First-principles data

crystal  case  method  remark  core-level O 1s binding energy (from the vacuum level of the adsorbate-free surface, calibrated to one measured line) [eV]  core-level O 1s binding-energy shift (relative to the substrate's own line) [eV]
α-quartz SiO<sub>2</sub>(0001) surface at a geminal hydroxyl coverage of 9.7 nm⁻²  surface O atom (bonded to 2 Si, and to C of the adsorbate; 1.4 Å below the adsorbate-free surface's top heavy atom) beside intact adsorbed CH2, areal coverage of 0.70 per square nanometer  PBEsol ΔSCF on r2SCAN+rVV10 geometries  its lab check passed, but had no case like this; at best metastable, as a reacted form is lower  540.13  2.15
bare monoclinic HfO2(-111)  O atom (bonded to C, and to Hf of the surface) of intact adsorbed acetone, coverage 0.76 per nm²  PBEsol ΔSCF on r2SCAN+rVV10 geometries  its lab check passed, but had no case like this; a bond of the surface opens  535.99  0.33